DD-RSH-CAM gives interstitial Cu in 2H-MoSe2 (space group P63/mmc) a nearest-neighbour Cu–Se distance, charge state +1 of 2.29 Å and a nearest-neighbour Cu–Se distance, charge state 0 of 2.28 Å.